AlLaGe in I4₁md, No. 109, (110) slab, 7.6 Å slab
functional: DFT (PBE)
electron work function: 3.53 eV

zincblende GaP
functional: HSE06 hybrid DFT
calculated largest energy gap near the Fermi level: 2.284 eV
calculated E_gap (HOMO-LUMO): 2.284 eV
observed: band gap = 2.26 eV (approximate)

ZnBe₃STeSe₂ in Cm, No. 8
functional: RPBE
electron band mass: 0.29 m_0

Mg₃CaH₈ in Immm, No. 71, neutral Mg vacancy (site 1 of 2), 24-atom supercell, referenced to the pure elements
functional: PET-OMat-S (machine-learned potential)
E_f: 4.53 eV

LuAu2In in Fm-3m, Sc substituting for Lu, 25% Sc
functional: DFT (PBE)
DOS within ~0.4 eV of E_F: 0.391 states/eV per atom

Pb2F2ClBr in P4mm, S substituting for Cl, 1 in 4
functional: HSE06 hybrid DFT
calculated largest energy gap near the Fermi level: 1.913 eV
calculated E_gap (HOMO-LUMO): 1.857 eV
total spin magnetic moment of the cell: 1 μB
highest spin magnetic moment among all atomic sites: 0.529 μB

Hf3TiO8 in C222, neutral Hf vacancy (site 2 of 2), 36-atom cell
functional: optB86b-vdW
remark: doubtful: the moment doesn't fit the electron count, so bands are partly filled on this k-mesh
total spin magnetic moment of the cell: 1.357 μB
highest spin magnetic moment among all atomic sites: 0.554 μB

AgSr₂O₄ in I4/mmm, No. 139
functional: AM05
enthalpy of formation: -1.67 eV per atom